[DFT (r2SCAN)] Cu6ScO8 (Fm-3m): stiffness coefficient c11 = 204 GPa, stiffness coefficient c12 = 126 GPa, stiffness coefficient c44 = 45.6 GPa
[DFT (r2SCAN)] ScZrIn (P63/mmc): lightness in the CIE L*a*b* color space = 73, CIE 1976 a* coordinate = 0.00, CIE 1976 b* coordinate = 1, chroma in the CIE L*a*b* colour space = 1
[r2SCAN+rVV10] Ba8Pd3Pt (R-3m): interband ε2 at 3 eV = 4.9, interband ε2 at 5 eV = 3.4
[r2SCAN+rVV10] orthorhombic CsHoCoSe3 (Cmcm): total magnetization excluding 4f moments = 0.00 μB per formula unit
[DFT (r2SCAN)] calcium-ferrite-type CaGa2O4 (Pnma): effective mass of electrons = 0.33 m_e
[DFT (r2SCAN)] tetragonal Hf2TaSi2 (P4/mbm): interband ε2 at 3 eV = 14, interband ε2 at 5 eV = 11
[DFT (r2SCAN)] rhombohedral Co7Pt6 (R-3m): cell volume per atom = 13.1 Å^3/atom
[DFT (r2SCAN)] zircon erbium vanadate: Vzz(V) = -4.07 ×10²¹ V/m², EFG asymmetry parameter η at the V site = 0.00, V quadrupolar coupling constant CQ (absolute value) = 5.11 MHz, highest NQR transition frequency for V = 1.10 MHz, Vzz(O) = 1.94 ×10²¹ V/m², EFG asymmetry parameter η at the O site = 0.76
[r2SCAN+U] tetragonal ZnMnSnO4 (P4122): electron effective mass in the ab plane = 0.28 m_e, electron effective mass along the c axis = 0.29 m_e
[DFT (r2SCAN)] Sr2PbGe2 (Cmmm): interband ε2 at 0.5 eV = 22, interband ε2 at 0.75 eV = 18, interband ε2 at 1 eV = 25, interband ε2 at 1.25 eV = 14, interband ε2 at 1.5 eV = 12, interband ε2 at 2 eV = 12
[DFT (r2SCAN)] tetragonal Ti4Rh5Ga (P4/mmm): NN Rh–Ga separation = 2.65 angstrom, NN Ti–Rh separation = 2.65 angstrom
[DFT (r2SCAN)] orthorhombic Mg2Pt4Ga3 (Cmce): lightness in the CIE L*a*b* color space = 82, CIE 1976 a* coordinate = 2, CIE 1976 b* coordinate = 6, chroma in the CIE L*a*b* colour space = 7